Calculated properties

When orthorhombic ordered Mo₀.₇₅W₀.₂₅S₂ (space group #44) ((010) plane strained biaxially by -1%) is calculated with r2SCAN+D3(BJ), the strain-induced change in total energy is 3.567 meV atom⁻¹ and the average of the two in-plane principal stresses (tension taken as positive) is -3.074 GPa.